{"formula": "monoclinic zirconia", "sg": "P21/c", "case": "Ce atom occupying a Zr lattice site", "xc": "DFT-HSE06", "remark": "this charge state isn't settled", "Ce–O nearest-neighbour bond length for charge +2 [Å]": 2.12, "distance of the Ce atom from the lattice site, charge +2 [Å]": 0.20}